formula	space group	system	functional	remark	defect formation enthalpy ΔHf [eV]
Rb2Li2ZrTe4	C2	neutral Li-on-Zr antisite, 36-atom cell, from the pure elements	PET-OMat-S (machine-learned potential)	-	2.2
HgZnTe₂	C222, orthorhombic	neutral missing Te atom (V_Te) (site 2 of 2), 24-atom supercell, referenced to the pure elements	DFT-PBEsol	doubtful: it relaxed to a cell whose proportions differ from the given one's by over 8%	1.9
Mg₂SiTe₄	I4̄2m, tetragonal	neutral missing Mg atom (V_Mg), 56-atom supercell, referenced to the pure elements	DFT (LDA)	doubtful: it includes the strain energy of another functional's geometry	3.6
Hf₄Zr₃N₇	C2/m, monoclinic	neutral missing Zr atom (V_Zr) (site 1 of 2), 42-atom supercell, referenced to the pure elements	DFT-r2SCAN	-	2.2
Zr₃Ge₂SiN₈	Imm2, orthorhombic	neutral missing Ge atom (V_Ge), 28-atom supercell, referenced to the pure elements	TM	doubtful: it includes the strain energy of another functional's geometry	3.1
Al₃N₂As	P3m1, trigonal	neutral missing As atom (V_As) (site 2 of 2), 48-atom supercell, referenced to the pure elements	DFT (LDA)	doubtful: it includes the strain energy of another functional's geometry	-0.2
Mg₂VRh₅B₂	P4/mbm, tetragonal	neutral missing Mg atom (Va_Mg), 40-atom supercell, referenced to the pure elements	PET-OMat-S (machine-learned potential)	-	2.5
Y₄Bi₃	I4̄3d, cubic	neutral Y on the Bi site (Y_Bi), in the yttrium-rich limit, using a cell of 28 atoms	DFT-HSE06	doubtful: it includes the strain energy of another functional's geometry	1.7
Zr₃Se₄Te₂	-	neutral missing Se atom (V_Se) (site 1 of 2) in a sheet, 27-atom supercell, referenced to the pure elements	DFT-HSE06	doubtful: it includes the strain energy of another functional's geometry	3.1
ZrTaC₂	R3̄m, rhombohedral	neutral B interstitial (Bᵢ), 32-atom supercell, referenced to the pure elements	DFT (LDA)	doubtful: it includes the strain energy of another functional's geometry	2.4
TiMo3S5Se3	Cm	neutral Se-on-S antisite (site 2 of 5), 24-atom cell, from the pure elements	r2SCAN+D3(BJ)	-	0.4
Hf2ZrSiC4	P3m1	neutral Hf-on-Zr antisite, 32-atom cell, from the pure elements	WC	doubtful: it includes the strain energy of another functional's geometry	-0.1